{"compound": "AuNi₆Pt", "space_group": "P4/mmm", "method": "DFT-LDA", "magnetic moment per atom [μ_B/atom]": 0.48}
{"compound": "Ti₂Sc₄N", "space_group": "I4/mmm", "method": "DFT (r2SCAN)", "calculated density [g/cm^3]": 3.297, "average nearest-neighbor distance [angstrom]": 2.428, "cell length a [angstrom]": 4.305, "c lattice constant [angstrom]": 15.74, "average Ti-site bond length (9 nearest neighbors) [angstrom]": 3.194}
{"compound": "Al₄AuCo₃", "space_group": "P3m1", "method": "hybrid DFT (HSE06)", "density of states N(E) averaged over approximately EF ± 0.2 eV [states/eV per atom]": 0.247, "spin polarisation near the Fermi level [%]": 33.38, "maximum site-projected spin moment [Bohr magnetons]": 2.025}
{"compound": "PdHfSc₂", "space_group": "P4/mmm", "method": "DFT-LDA", "average volume per atom [Å³/atom]": 19.0}